crystal	space group	case	functional	remark	result
Al$_{4}$N$_{3}$As	Cm	-	HSE06	doubtful	calculated minimum direct energy gap 0.385 eV
TiFe	R$\bar{3}$m	-	PBEsol+DMFT	-	max. long-lived d moment (PM state) 0.110 μB; max. instantaneous d moment 1.658 μB; quasiparticle mass enhancement 1.268
In$_{4}$SiGe$_{3}$O$_{14}$	R$\bar{3}$m	-	PBEsol	-	shear modulus (VRH average) 90.98 GPa; Young's modulus (Voigt–Reuss–Hill average) 239.9 GPa; maximum zone-centre vibrational frequency of the computational cell 823.3 cm⁻¹; Poisson's ratio (Voigt–Reuss–Hill average) 0.319; longitudinal wave speed c$_{L}$ in a polycrystal 7.090 km s⁻¹; polycrystalline shear wave velocity 3.659 km s⁻¹
MoSi$_{4}$C$_{5}$	P3m1	-	GFN1-xTB (tight binding)	-	average volume per atom 12 Å³/atom
InSbF$_{6}$	C2/m	-	r2SCAN	without LO-TO splitting	top zone-centre optical mode 553 cm⁻¹
In$_{2}$Se$_{5}$S	P1	-	r2SCAN+D3(BJ)	-	average volume per atom 28 Å³/atom
HgAu$_{2}$GeTe$_{4}$	I$\bar{4}$2m	-	SevenNet-0 (machine-learned potential)	-	shear modulus (VRH average) 6.50 GPa; Young's modulus (Voigt–Reuss–Hill average) 18.59 GPa; C11 50.62 GPa; C12 41.86 GPa; C13 41.52 GPa; C33 49.58 GPa
ferroelectric LiNbO3	R3c	+1% biaxial strain in the (11-20) plane, other dimensions held	HSE06	-	lowest q = 0 optical phonon frequency ν$_{opt}$ (minus sign if imaginary) 150.7 cm⁻¹
CrV$_{2}$Nb$_{3}$	Cmmm	+3.6% biaxial strain in the (001) plane, other dimensions held	HSE06	-	calculated energy band gap 0.0 eV
InHfTaC	P$\bar{6}$m2	-	PET-MAD-S 1.6 (machine-learned potential)	without LO-TO splitting	top zone-centre optical mode 600 cm⁻¹
MoPd2	R-3m	-	RPA@r2SCAN	-	formation enthalpy 0.0 eV/atom
PtBa$_{3}$O$_{4}$	I4/mmm	-1% biaxial strain in the (001) plane	HSE06	-	lowest q = 0 optical phonon frequency ν$_{opt}$ (minus sign if imaginary) -31.31 cm⁻¹